DFT results

Formula  Space group  Method  Result
tetragonal Mg₂GePbP₄  I4̄, tetragonal  rSCAN  formation energy from the elements -0.30 eV atom⁻¹
monoclinic BiSc₃S₆  P2₁/m, monoclinic  PET-MAD-S 1.6 (machine-learned potential)  bulk elastic modulus 69 GPa